First-principles data

| Compound | Space group | Method | Result | experimental value |
|---|---|---|---|---|
| Cu2KSe2 | No. 139 | r2SCAN+rVV10 | density 5.15 g/cm³; energy above competing phases -42 meV/atom; cohesive energy 3.56 eV/atom; states at Fermi level 0.50 per eV per atom | - |
| TaSeF3 | No. 36 | r2SCAN+rVV10 | density 5.66 g/cm³; energy above competing phases 146 meV/atom; cohesive energy 5.34 eV/atom | - |
| Cu2RbP | No. 166 | r²SCAN | density 4.64 g/cm³; energy above competing phases 108 meV/atom; cohesive energy 3.18 eV/atom; states at Fermi level 0.15 per eV per atom | - |
| Zr4HCl4 | No. 160 | r2SCAN+rVV10 | density 4.64 g/cm³; energy above competing phases 36 meV/atom; cohesive energy 4.95 eV/atom; states at Fermi level 0.33 per eV per atom | - |
| AlZn2K2As3 | No. 186 | r²SCAN | density 3.87 g/cm³; energy above competing phases -5 meV/atom; cohesive energy 2.72 eV/atom | - |
| CuCa | No. 221 | DFT-LDA | density 4.30 g/cm³; states at Fermi level 0.71 per eV per atom | CuCa (α, Pnma): density 3.52 g/cm³ (X-ray diffraction) |
| AgF | Pm-3m | r²SCAN | density 7.99 g/cm³; cohesive energy 3.02 eV/atom; states at Fermi level 0.02 per eV per atom | AgF (Fm-3m): density 7.076 g/cm³ (293 K), cohesive energy 136 kcal/mol (six-coordinate structure) |
| YMgPb | I4/mmm | r²SCAN | density 6.71 g/cm³; energy above competing phases -82 meV/atom; states at Fermi level 0.31 per eV per atom | - |
| shandite-type Pb2Ni3Se2 | - | r2SCAN+rVV10 | density 9.60 g/cm³; energy above competing phases 105 meV/atom; cohesive energy 4.04 eV/atom; states at Fermi level 0.50 per eV per atom | - |
| B2 SnTe | - | r²SCAN | density 6.99 g/cm³; energy above competing phases 314 meV/atom; cohesive energy 2.72 eV/atom; states at Fermi level 0.69 per eV per atom | SnTe (Fm-3m): density 6.48 g/cm³, cohesive energy 568 kJ/mol (heats of formation) |
| LaLiSb2 | No. 129 | r2SCAN+rVV10 | density 6.10 g/cm³; energy above competing phases -30 meV/atom; cohesive energy 3.92 eV/atom; states at Fermi level 0.20 per eV per atom | - |
| In2MgSe4 | No. 82 | r2SCAN+rVV10 | density 4.80 g/cm³; energy above competing phases 11 meV/atom; cohesive energy 3.47 eV/atom | - |
| CuSb5S8 | No. 2 | r2SCAN+rVV10 | density 4.64 g/cm³; energy above competing phases 24 meV/atom; cohesive energy 3.35 eV/atom | - |
| CsAg | Fm-3m | r²SCAN | density 3.64 g/cm³; cohesive energy 1.61 eV/atom | - |
| AlGa3HgMg5 | No. 160 | GGA-PBE | density 4.65 g/cm³; energy above competing phases 50 meV/atom; cohesive energy 2.00 eV/atom; states at Fermi level 0.36 per eV per atom | - |
| TaSm3O7 | No. 40 | r²SCAN | density 7.98 g/cm³; energy above competing phases -26 meV/atom | - |